Computed values

Crystal; Space group; Case; Theory; Remark; Result
CoPd2PtNi8B4; Cm; -; SevenNet-l3i5 (machine-learned potential); -; "shear modulus (VRH average) 65.49 GPa; E_Hill 178.4 GPa; frequency of the highest optical mode at Γ in the computed cell 619.2 cm^-1; mixing energy relative to PdPtNi4B2 and CoPdNi4B2 in the Amm2 structure -2.228 meV per atom; polycrystalline Poisson's ratio ν (Hill average) 0.362; longitudinal sound velocity v_l (polycrystalline) 5.513 km s⁻¹"
trigonal PtSeTe; P3m1; neutral Te_Pt (site 5 of 5), 45-atom cell; r2SCAN+D3(BJ); -; DOS within ~0.4 eV of E_F 0.329 states/eV per atom
Ta4AlC3; P63/mmc; -; WC; -; DOS within ~0.4 eV of E_F 0.318 states/eV per atom
A15 V3Pd; Pm-3n; -; SOGGA; -; DOS within ~0.4 eV of E_F 1.326 states/eV per atom
tetragonal NiFe2B2; P4/mbm; Co_Fe, 1 in 16; PBEsol; -; "DOS within ~0.4 eV of E_F 0.816 states/eV per atom; degree of spin polarisation around E_F -16.84 %; total spin moment m_s of the cell 23.69 μ_B; maximum local spin moment 1.529 μ_B"
orthorhombic SnAuBa; Imm2; -; r2SCAN; -; enthalpy of formation -0.81 eV/atom
B2 AlRh; Pm-3m; -; PBEsol; -; DOS within ~0.4 eV of E_F 0.333 states/eV per atom
Mg2Cr3GaS8; R-3m; neutral Cr-on-Mg antisite, 28-atom cell; PBEsol; not the ground state; "total spin moment m_s of the cell 21.91 μ_B; maximum local spin moment 3.201 μ_B"
Sb2AsS2; -; neutral v_Sb (3-fold site) in a sheet, 30-atom cell; HSE06; doubtful; work function Φ 4.53 eV
rhombohedral Ga3Ag3Mg; R-3m; -; HSE06; -; calculated energy gap 0.00 eV
tetragonal ordered Sr4As0.5P2.5; I-4; neutral H_i, 28-atom cell, from the pure elements; LDA; doubtful: it includes the strain energy of another functional's geometry; energy of formation -0.81 eV
hexagonal Ti3C2Si; P6_3/mmc; Pd_Si, 1 in 8; rev-vdW-DF2; -; DOS within ~0.4 eV of E_F 0.357 states/eV per atom
Ta2WMoSe8; P3m1; -; r2SCAN+D3(BJ); -; "lattice parameter along the a axis 3.374 angstrom; lattice constant c 25.92 angstrom"
triclinic VP2O7; P1; neutral Va_O (site 1 of 4), 40-atom cell, from the pure elements; PBEsol; doubtful: it relaxed to a cell whose proportions differ from the given one's by over 8%; energy of formation 2.92 eV
SnSi8C; R3m; -; PET-MAD-S 1.6 (machine-learned potential); -; bulk modulus K 88 GPa
TiCoAs; Pnma; -; r2SCAN; -; cell volume per atom 13.3 Å³ per atom
monoclinic Bi2Sb4S4Te5; Cm; 2D form, 2 layers; vdW-DF-cx; -; electron affinity (EA) 4.80 eV
orthorhombic V2Cu2O7 (0 1 0); Fdd2; 15.2 Å film; PBEsol; not the ground state; surface energy per unit area 0.41 J/m^2
monoclinic ZnCd5O6 (0 1 0); C2/m; 4.9 Å film; HISS; -; surface energy per unit area 1.50 J/m^2
rocksalt GaTe (0 0 1); Fm-3m; 17.4 Å film; r2SCAN; -; "average nearest-neighbor distance 2.804 angstrom; vertical distance between the film's topmost and bottommost nuclei 16.00 angstrom; minimum nearest-neighbour distance 2.771 angstrom"
SrSbO2Cl; P21/m; (010) surface, 6.2 Å film; PBEsol; -; electron affinity (EA) 1.95 eV
trigonal MoTiS2Se2; P3m1; -; HISS; -; DOS within ~0.4 eV of E_F 0.099 states/eV per atom
cubic Sr2NaO6I; Fm-3m; -; WC; -; "shear modulus (VRH average) 60.36 GPa; E_Hill 149.1 GPa; C11 201.5 GPa; C12 39.95 GPa; C44 49.58 GPa; polycrystalline Poisson's ratio ν (Hill average) 0.235"
Ni7Zn3; C2/m; (110) surface, 10.3 Å film; r2SCAN; doubtful; surface energy per unit area 2.22 J/m^2